Computed values

When C₆H₄N₈O₃ (C2/c) is calculated with r²SCAN+rVV10, the hole mass (at 12° from c) is 3.5 m_e, the hole mass (along b) is 7.8 m_e and the hole mass (at 12° from the normal to the bc plane) is 9.1 m_e.
When Rb₂Pt(IO₃)₆ (R-3) is calculated with r²SCAN, the hole mass (in the ab plane) is 6.8 m_e and the hole mass (along c) is 7.6 m_e.
We ran r²SCAN+rVV10 on KAgSn₂Br₆ (P1) and found that its hole mass (at 20° from [11−1]) is 0.80 m_e, its hole mass (at 20° from [1−1−1]) is 1.4 m_e and its hole mass (at 19° from [101]) is 9.4 m_e.
When C₂₆H₂₈O₄ (P-1) is calculated with r²SCAN+rVV10, the hole mass (at 4° from [011]) is 1.4 m_e, the hole mass (at 12° from a) is 26 m_e and the hole mass (at 24° from [01−1]) is 35 m_e.
When Na₂SrBr₂Cl₂ (C2/m) is calculated with r²SCAN+rVV10, the hole mass (along a) is 0.78 m_e, the hole mass (along b) is 6.8 m_e and the hole mass (normal to the ab plane) is 15 m_e.
When InCrSbO₆ (P4₂nm) is calculated with r²SCAN+U, the hole mass (in the ab plane) is 2.7 m_e and the hole mass (along c) is 5.2 m_e.
We ran r²SCAN+rVV10 on RbTlSiS₃ (C2/m) and found that its hole mass (along b) is 0.55 m_e, its hole mass (at 17° from c) is 2.1 m_e and its hole mass (at 17° from the normal to the bc plane) is 2.8 m_e.
When K₂AsP₂ (Fmmm) is calculated with r²SCAN+rVV10, the hole mass (along b) is 0.46 m_e, the hole mass (along a) is 0.62 m_e and the hole mass (along c) is 2.2 m_e.
We ran r²SCAN+U on delafossite cuprous chromite and found that its hole mass (in the ab plane) is 2.4 m_e and its hole mass (along c) is 15 m_e.
We ran r²SCAN+U on SrLaMnFeO₆ (Pmma) and found that its hole mass (along b) is 0.53 m_e, its hole mass (along a) is 2.7 m_e and its hole mass (along c) is 4.6 m_e.
When Ba₁₁P₁₀ (Immm) is calculated with r²SCAN+rVV10, the hole mass (along b) is 2.4 m_e, the hole mass (along c) is 3.0 m_e and the hole mass (along a) is 3.6 m_e.
We ran r²SCAN+rVV10 on C₁₈H₉Cl₂N₃O₃ (P-1) and found that its hole mass (along a) is 2.0 m_e and its hole mass (at 7° from b) is 4.7 m_e.
We ran r²SCAN+rVV10 on LiNpBr₆ (R-3) and found that its hole mass (in the ab plane) is 6.1 m_e.
We ran r²SCAN on KB₃SeO₇ (P2₁/c) and found that its hole mass (at 23° from [101]) is 4.2 m_e and its hole mass (at 11° from [10−1]) is 13 m_e.
We ran r²SCAN on K₂UMoO₆(IO₃)₂ (P2₁/c) and found that its hole mass (along b) is 1.9 m_e and its hole mass (at 6° from the normal to the bc plane) is 48 m_e.
We ran r²SCAN on NaCaScF₆ (P4₂nm) and found that its hole mass (in the ab plane) is 6.0 m_e and its hole mass (along c) is 7.0 m_e.
We ran r²SCAN+rVV10 on C₁₅H₁₅NO₂ (P-1) and found that its hole mass (at 29° from the normal to the bc plane) is 9.1 m_e, its hole mass (at 9° from [1−11]) is 17 m_e and its hole mass (at 16° from [110]) is 21 m_e.
We ran r²SCAN+rVV10 on Rb3U2NpTe6 (C2/m) and found that its hole mass (along a) is 2.5 m_e and its hole mass (along b) is 4.5 m_e.
When RaHf(AsO₄)₂ (C2/m) is calculated with r²SCAN, the hole mass (along b) is 2.1 m_e, the hole mass (at 12° from [10−1]) is 2.7 m_e and the hole mass (at 9° from [101]) is 23 m_e.
When C₁₃H₁₀BF₂N₃ (Cc) is calculated with r²SCAN+rVV10, the hole mass (at 24° from the normal to the ab plane) is 6.8 m_e, the hole mass (at 4° from [10−1]) is 15 m_e and the hole mass (along b) is 16 m_e.
When SnGe₂Se₃ (P2₁/m) is calculated with r²SCAN+rVV10, the hole mass (at 4° from a) is 0.83 m_e and the hole mass (across that direction) is 0.16 m_e.
We ran r²SCAN on LuYN₂ (R-3m) and found that its hole mass (in the ab plane) is 0.48 m_e and its hole mass (along c) is 0.49 m_e.
We ran r²SCAN+U on CaVSi2O6 (C2/c) and found that its hole mass (at 12° from a) is 32 m_e and its hole mass (along b) is 41 m_e.
We ran r²SCAN+rVV10 on RbRuCl₆ (R-3m) and found that its hole mass (in the ab plane) is 1.4 m_e and its hole mass (along c) is 4.4 m_e.
When SrAgCoF6 (P42nm) is calculated with r²SCAN+U, the hole mass (in the ab plane) is 4.1 m_e.
When CsRbAl2As2O7 (Imm2) is calculated with r²SCAN, the hole mass (along b) is 1.4 m_e and the hole mass (along a) is 5.0 m_e.
When HfVAt₆ (P-31m) is calculated with r²SCAN+rVV10, the hole mass (in the ab plane) is 9.2 m_e and the hole mass (along c) is 10 m_e.
We ran r²SCAN on Ba₄B₂ON₄ (Cmce) and found that its hole mass (along c) is 1.1 m_e and its hole mass (along b) is 1.1 m_e.
We ran r²SCAN on Sr₂InOsO₆ (P2₁/c) and found that its hole mass (normal to the ab plane) is 1.9 m_e, its hole mass (along b) is 2.9 m_e and its hole mass (along a) is 3.2 m_e.
We ran r²SCAN+rVV10 on SrP (P-62m) and found that its hole mass (in the ab plane) is 0.90 m_e and its hole mass (along c) is 0.44 m_e.
When BaLaAsO (Pmc21) is calculated with r²SCAN+rVV10, the hole mass (along a) is 0.16 m_e and the hole mass (along c) is 0.57 m_e.
When Ca₇VN₆ (Pbcn) is calculated with r²SCAN, the hole mass (along c) is 3.4 m_e and the hole mass (along a) is 4.6 m_e.